InBN₂ (#115), Pb_In, substituted fraction x = 1/8; PET-OMat-S (machine-learned potential); substitutional energy: 2.39 eV